DFT results

r2SCAN+rVV10 run on Si impurity replacing Zr at the 180° DW on (100) in the polar o-phase (Pca2_1) of ZrO2, with the tetragonal pattern reversed and the polar layers in register, charge 0, defect at (0, 0, 0) of the non-polar parent's cell, one defect per 51 Å² of wall, wall moving with oxygen crossing the cation plane (remark: not checked against measurements) finished: intrinsic domain-wall motion barrier (no defect) for the same wall area = 0.077 eV
r2SCAN+rVV10 run on Li in place of Zn at the 180° domain wall on (10-10) in wurtzite ZnO, the zigzag inversion boundary IDB*, charge -1, one defect per 101 Å² of wall, wall moving held flat (remark: not checked against measurements) finished: intrinsic domain-wall motion barrier (no defect) for the same wall area = 1.500 eV
r2SCAN on r2SCAN+rVV10 geometries run on a vacancy of O at the 180° domain wall on (100) in polar orthorhombic (Pca21) Hf0.5Zr0.5O2, with the tetragonal pattern kept and the polar layers in register, cations ordered in planes that alternate along c, charge +2, defect at (0.25, 0.25, 0.25) of the non-polar parent's cell, 4-fold O site, one defect per 51 Å² of wall, wall moving with oxygen staying in its cation tetrahedron (remark: not checked against measurements; depends on the cell's width) finished: intrinsic domain-wall motion barrier (no defect) for the same wall area = 0.292 eV
r2SCAN+rVV10 run on C_N at the 180° (21-30) domain wall in wurtzite AlN, charge state -1, one defect per 82 Å² of an IDB* kinked every 2½ cells, wall step displacing the kinks, +2% biaxial strain perpendicular to the polarization (remark: not checked against measurements) finished: intrinsic domain-wall motion barrier (no defect) for the same wall area = 0.835 eV
HSE06 on r2SCAN+rVV10 geometries run on Sc in place of Al paired with a vacancy of N at the 180° domain wall on (10-10) in wurtzite AlN, the zigzag inversion boundary IDB*, charge +1, defect at (0.333, 0.667, 0) and (-0.333, 0.333, 0) of the non-polar parent's cell, one defect per 185 Å² of wall, wall moving held flat (remark: not checked against measurements) finished: intrinsic domain-wall motion barrier (no defect) for the same wall area = 5.947 eV
r2SCAN on r2SCAN+rVV10 geometries run on Sc in place of Ga paired with a vacancy of N at the 180° domain wall on (21-30) in wurtzite GaN, an IDB* with a kink every 2½ cells, whose step moves those kinks, charge +1, defect at (0.333, 0.667, 0) and (-0.333, 0.333, 0) of the non-polar parent's cell, one defect per 87 Å² of wall (remark: not checked against measurements) finished: intrinsic domain-wall motion barrier (no defect) for the same wall area = 1.135 eV
LDA on r2SCAN+rVV10 geometries run on interstitial proton bonded to oxygen at a (21-30)-oriented 180° domain wall of wurtzite ZnO, IDB* with kinks 2.5 u.c. apart, migration step = shift of the existing kinks, q = +1, A_wall = 89 Å² per defect (remark: not checked against measurements) finished: intrinsic domain-wall motion barrier (no defect) for the same wall area = 0.524 eV
HSE06 on r2SCAN+rVV10 geometries run on H_N at the 180° (10-10) domain wall in wurtzite AlN, IDB* (zigzag) domain wall, total defect charge q = +2, one per 93 Å² of wall area, no bowing or kinks during wall motion (remark: not checked against measurements) finished: intrinsic domain-wall motion barrier (no defect) for the same wall area = 3.071 eV